DFT results

compound; space group; functional; result
CdAgZn; P-6m2, no. 187; WC; volume 17.0 Å^3/atom
CuGa2AsTe2; I-4m2, no. 119; PET-MAD-S 1.6 (machine-learned potential); "elastic stiffness coefficient c44 38.28 GPa; Poisson's ratio (Voigt–Reuss–Hill average) 0.277; isotropic aggregate V_P 4.029 km/s; polycrystalline shear wave velocity 2.239 km/s; θ_D from elastic constants 251.0 K"